First-principles data

Calculations on an O atom (bonded to 2 Ga and 1 Zn at 1.80 to 2.06 Å) in amorphous InGaZnO4 (defect-free, quenched sample 2) with LAK on r2SCAN geometries (remark: such values missed their lab check; a learned potential made the glass) yield a C_Q (e²qQ/h) of ¹⁷O of 5.24 MHz.